DFT results

Ta3SBr7 in No. 8 (+3% [010] uniaxial strain) was studied in r2SCAN+D3(BJ), where its median energy of optical excitations equals 5.309 eV, its strain energy equals 6.509 meV per atom and its uniaxial normal stress (compression negative) equals 2.735 GPa.

Sr4PbTe5 in No. 139 was studied in LDA, where its cell volume per atom equals 34.5 Å3/atom.

Mn5In2Al in No. 139 was studied in MACE-MPA-0 (machine-learned potential) (remark: doubtful: it relaxed to a cell whose proportions differ from the given one's by over 8%), where its shear modulus (VRH average) equals 51.01 GPa, its Young's modulus (Voigt–Reuss–Hill average) equals 131.4 GPa, its second-order elastic constant C11 equals 173.4 GPa, its second-order elastic constant C12 equals 42.05 GPa, its second-order elastic constant C13 equals 92.31 GPa and its second-order elastic constant C33 equals 131.7 GPa.

Within LDA, Ti2SnHfS8 in No. 156 (remark: doubtful: it includes the strain energy of another functional's geometry) is found to have a formation energy from the elements of -1.25 eV atom⁻¹.

La2Ni4GaSi3 in No. 115 was studied in PBEsol, where its mean density of states in a window of roughly ±0.2 eV centred on EF equals 0.724 states/eV per atom.

DyAgCu4 in No. 216 (at the lattice parameters of UAgCu4) was studied in PBEsol, where its mean density of states in a window of roughly ±0.2 eV centred on EF equals 1.448 states/eV per atom, its spin polarization around the Fermi energy equals -60.88 % and its highest spin moment of any atom equals 4.766 μB.

Within r2SCAN, PbSn2CdTe4 in Pmm2 is found to have a calculated VBM–CBM gap of 0.00 eV.

Within rMS-RPBEl, Hf3NbO8 in No. 65 (remark: doubtful: a missing or small moment may come from starting with too little spin, or none) is found to have a mean density of states in a window of roughly ±0.4 eV centred on EF of 0.406 states/eV per atom.